Simulation summary

- CdRbCl₂Br in P4/mmm, [001] axis strained by +2%, remaining dimensions unchanged: DFT (LDA) directional harmonic mean hole mass ⟨1/mh*⟩⁻¹ 0.569 m_e
- cesium tetrabromomanganate(II) in I4/mmm: HISS (remark: not the ground state) elastic stiffness constant C33 30.59 GPa, elastic stiffness constant C44 4.23 GPa, maximum local spin moment 4.715 μB, Hill-averaged Poisson ratio 0.307, longitudinal sound velocity vl (polycrystalline) 2.549 km s⁻¹, transverse acoustic velocity vT in polycrystalline form 1.346 km s⁻¹
- CsRbH2 in P4/mmm, -1.2% biaxial strain in the (110) plane: AM05 mean atomic volume 24.8 Å^3/atom
- RbSO₄F in P-1: DFT-PBEsol lattice parameter a 5.479 angstrom, lattice constant b 5.660 angstrom, cell length c 7.587 angstrom, ρ_calc 3.038 g cm⁻³, average nearest-neighbor distance 1.671 angstrom